We ran PET-OMAD-S (machine-learned potential) on the point defect Va<sub>Mo</sub><sup>0</sup> in MoPt [P-6m2] (under -1% of biaxial strain in the (0001) plane, 36-atom cell, Pt-rich) and found that its energy of formation is 1.69 eV.
We ran r2SCAN meta-GGA on the point defect Co<sub>Al</sub><sup>0</sup> in AlCo<sub>4</sub>Ti [F-43m] (24-atom cell, from the pure elements) (remark: doubtful: the cells may be in different spin or electronic states, so their differences needn't come from the stated change) and found that its energy of formation is -1.72 eV.
When a neutral O vacancy (site 3 of 8) in SiO2 [P1] (24-atom cell, O-rich) is calculated with SevenNet-0 (machine-learned potential), the energy of formation is 5.79 eV.
When the point defect Ba<sub>i</sub><sup>0</sup> in BaCd<sub>4</sub>P<sub>4</sub>Sr [C2/m] (30-atom cell, from the pure elements) is calculated with r2SCAN+D4 (remark: doubtful: it includes the strain energy of another functional's geometry), the energy of formation is 1.27 eV.
We ran DFT (PBE) on the point defect Va<sub>Zn</sub><sup>0</sup> in HfO<sub>4</sub>Zn<sub>2</sub> [Fd-3m] (28-atom cell, from the pure elements) and found that its energy of formation is 5.29 eV.
We ran PBE+D4 on the point defect Va<sub>Se</sub><sup>0</sup> in In<sub>4</sub>S<sub>2</sub>SeTe [P3m1] (32-atom cell, from the pure elements) (remark: doubtful: it includes the strain energy of another functional's geometry) and found that its energy of formation is 2.31 eV.
When the point defect Va<sub>Al</sub><sup>0</sup> (next to 10 Al and 2 Co) in Al<sub>5</sub>Co [P2/m] (36-atom cell, Al-rich) is calculated with DFT-LDA (remark: doubtful: it includes the strain energy of another functional's geometry), the energy of formation is 0.78 eV.
When a neutral O vacancy (3-fold site) in CuTaO3 [Cmcm] (30-atom cell, from the pure elements) is calculated with r2SCAN meta-GGA (remark: doubtful: it relaxed to a cell whose proportions differ from the given one's by over 8%), the energy of formation is 4.51 eV.
We ran PET-MAD-S 1.6 (machine-learned potential) on the point defect Va<sub>Ag</sub><sup>0</sup> (site 1 of 4) in Ag<sub>6</sub>SbSn [Pmm2] (32-atom cell, from the pure elements) and found that its energy of formation is 0.34 eV.
We ran DFT (PBEsol) on a neutral Te vacancy in Sn3SeTe2 [P-3m1] (24-atom cell, from the pure elements) and found that its energy of formation is 2.03 eV.
We ran SevenNet-l3i5 (machine-learned potential) on a neutral S vacancy (next to 4 Zn) in MgZn2S3 [P3m1] (24-atom cell, from the pure elements) and found that its energy of formation is 3.95 eV.
We ran r2SCAN+D3(BJ) on the point defect Zr<sub>i</sub><sup>0</sup> in SSeZr [C2/m] (36-atom cell, from the pure elements) and found that its energy of formation is -1.83 eV.